Simulation summary

HSE06 hybrid DFT run on orthorhombic BaMnS2(100) surface (space group Cmcm), BaMnS2 termination above BaMnS2, from the bulk band edges finished: ionisation energy = 5.2 eV